## Zn4FeSe5 (Cm)
DFT (r2SCAN) results
calculated bandgap energy: 0.77 eV

## Rb3(B12H12)Br (R-3m)
DFT (r2SCAN) results
compression modulus: 17 GPa

## Ge3VCl9 (Cc)
r²SCAN+U+rVV10 results
formation energy: -1.02 eV atom⁻¹

## ScMgAu6 (C2/m)
DFT (r2SCAN) results
EFG tensor eigenvalue Vzz for Sc: -0.62 ×10²¹ V/m²
EFG asymmetry parameter η at the Sc site: 0.83
magnitude of the Sc quadrupole coupling constant: 3.32 MHz
highest zero-field quadrupole resonance frequency of the Sc nuclei: 0.659 MHz
EFG tensor eigenvalue Vzz for Mg: 0.25 ×10²¹ V/m²
EFG asymmetry parameter η at the Mg site: 0.80